{"compound": "SSe2Ti2", "space_group": "#166", "method": "r²SCAN+rVV10", "formation energy per atom [eV/atom]": -1.41}
{"compound": "CoMnO6Y2(10-1)", "space_group": "#14", "system": "top layer O, then O and O, from the bulk band edges", "method": "r²SCAN+U", "ionization energy [eV]": 5.71}
{"compound": "HfO2", "space_group": "Pca21", "system": "Ir on Hf's site", "method": "HSE06 hybrid DFT", "E_ZPL (electron capture, initial charge 0) [eV]": 3.56, "lattice relaxation energy for electron capture by the 0 charge state [eV]": 0.99, "avg. phonon energy (e⁻ capture at q = 0) [meV]": 72, "lower bound on the HR factor for electron capture at charge 0": 13.7, "classical electron capture barrier for charge state 0 [eV]": 1.69, "luminescence peak if a centre of charge 0 captures an electron radiatively [eV]": 2.58}
{"compound": "Li3TlTiS4", "space_group": "P-43m", "system": "Mg on Li's site, in the growth that favours it most", "method": "r²SCAN+rVV10 with HSE06 band edges", "formation energy (EF = Eg/2) [eV]": 0.40}